crystal & space group & system & theory & remark & result & experimental value \\
\hline
Ba$_{3}$Ca & #12 & Sr substitutional on Ca, 1 in every 8 substituted & MACE-MPA-0 (machine-learned potential) & - & substitution energy E$_{sub}$ -0.05 eV & - \\
LiLuPdGe & #216 & Ca substitutional on Lu, 1 in every 8 substituted & r2SCAN+rVV10 & - & substitution energy E$_{sub}$ 0.66 eV & - \\
Co$_{3}$PdNi$_{2}$ & #187 & (11-20) surface plane, 5.1 Å thick & r2SCAN & - & surface energy 2.14 J m-2 & - \\
In$_{6}$Se$_{7}$S & #166 & intermediate pair & r2SCAN+rVV10 & doubtful: it includes the strain energy of another functional's geometry & pair interaction energy (negative = attractive) -0.011 eV & - \\
In3Al2Sb5 & I-4m2 & - & HSE06 & - & E$_{form}$ -0.24 eV per atom & - \\
Ca$_{2}$HfZr$_{3}$Ir$_{4}$ & #21 & - & LDA & - & average DOS within approximately ±0.4 eV of the Fermi level 0.623 states/eV per atom; excess enthalpy over a mechanical mixture of I4/mmm CaHf$_{2}$Ir$_{2}$ and I4/mmm CaZr$_{2}$Ir$_{2}$ 0.736 meV per atom & - \\
Ta2RuNiSn2 & I-42d & (110) surface, 4.3 Å film & HSE06 & doubtful & computed minimum direct band gap 0.495 eV & - \\
LaAgMoWO$_{8}$ & #82 & - & HSE06 & - & excess enthalpy over a mechanical mixture of I-4 LaAgMo$_{2}$O$_{8}$ and I-4 LaAgW$_{2}$O$_{8}$ -1.636 meV per atom & - \\
MgCd$_{3}$HgTe$_{5}$ & #160 & Bi substitutional on Te (next to 3 Cd and 1 Mg), 1 in every 20 substituted & SCAN+rVV10 & doubtful: the moment doesn't fit the electron count, so bands are partly filled on this k-mesh & M$_{tot}$ per cell 0.557 μ_B; max. atomic spin moment m$_{s}$ 0.096 μ_B & - \\
Pd$_{7}$Sn$_{8}$ & #10 & - & N12 & - & average DOS within approximately ±0.4 eV of the Fermi level 0.391 states/eV per atom & - \\
thorium(IV) nitride & #166 & - & HSE06 & - & unit-cell edge length a 3.856 angstrom; c 27.39 angstrom & a = 3.871, c = 27.385 Å (hR7) \\
NbMo6 & R-3 & (10-10) surface, 6.8 Å film & HSE06 & doubtful: it includes the strain energy of another functional's geometry & surface energy 3.44 J m-2 & - \\
Cd4SSe2Te & Amm2 & - & PBEsol & - & B$_{0}$ 50 GPa & - \\
Cs$_{7}$Fe$_{4}$F$_{15}$ & #14 & Al substitutional on Fe (site 1 of 2), 1 in every 8 substituted & r2SCAN & - & unit-cell edge length a 7.888 angstrom; lattice constant b 11.02 angstrom; c 11.61 angstrom; average bond length at the dopant site (6 nearest neighbors) 1.828 angstrom; volumetric strain based on volume per atom -0.779 % & - \\
CaPtAl & Pnma & (100) surface, 3.5 Å film & HSE06 & - & computed band gap E$_{g}$ 0.00 eV & - \\
CsTaP2O8 & C2/m & - & LDA & doubtful: it includes the strain energy of another functional's geometry & E$_{form}$ -2.76 eV per atom & - \\